Formula  Space group  Method  Computed energy band gap [eV]
Y3Pt2AuIn3  P-62m  DFT (r2SCAN)  0.00